Calculated properties

Al2B3N5 (R3m, rhombohedral) | LAK | computed smallest direct gap 4.859 eV
Sc3GeTe2 (P-3m1) | r2SCAN | resistivity ρ at 300 K 32 μΩ·cm
Sc3Au2Zn (P4/mmm, tetragonal) | HSE06 | min. optical phonon freq. at Γ (imag. as negative) 57.01 1/cm
silver orthotellurate (R-3, rhombohedral) | SevenNet-0 (machine-learned potential) (remark: doubtful: it relaxed to a cell whose proportions differ from the given one's by over 8%) | ΔE_f -0.4 eV/atom
zinc metagermanate ilmenite, (0001) biaxial strain, ε = -1.2% | HSE06+BSE | index of refraction n at a wavelength of 589 nm accounting for electron-hole attraction 1.976
La2GaSi2 (P4/mbm, tetragonal) | optPBE-vdW | cell volume per atom 25 Å³ per atom
ordered HgSi0.25Ge0.75Te (P3m1, trigonal), (0001) biaxial strain, ε = -1.5% | PBEsol (remark: without LO-TO splitting) | ω_max(Γ) 234 1/cm
K2InH5 (P4/mmm) | r2SCAN | density 2.313 g/cm^3 | mean NN distance 2.173 Å | a-axis length 6.031 Å | unit-cell parameter c 3.908 Å | In-site bond length averaged over the 6 nearest neighbours 1.935 Å
RhPt2Sn2 (P-3m1, trigonal) | PBEsol | ΔE_f -0.3 eV/atom
ordered Ba1.5Sr0.5BiInS5 (Cm, monoclinic) | PBEsol | one-third of the trace of the high-frequency dielectric tensor 7.327 | n_∞ (orientational average) 2.707
Ti2NiAl8 (P4/mmm, tetragonal) | LDA | cell volume per atom 15 Å³ per atom
ordered Rb1.5K0.5S (P-4m2, tetragonal) | HSE06 | computed bandgap 2.9 eV
MoVN (P3m1, trigonal), constrained to the TiVN lattice | r2SCAN | mean NN distance 2.027 Å | Mo-site bond length averaged over the 3 nearest neighbours 2.125 Å
W2MoB2 (P4/mbm, tetragonal) | PBEsol (remark: without LO-TO splitting) | ω_max(Γ) 588 1/cm
Al2NP (R3m), -4.5% biaxial strain in the (0001) plane, other dimensions held | N12 | ΔE vs. the undeformed cell 48.43 meV atom⁻¹ | mean in-plane normal stress in the tension-positive convention -12.63 GPa
BaZrP2O8 (P-3m1, trigonal) | PBEsol (remark: without LO-TO splitting) | ω_max(Γ) 1182 1/cm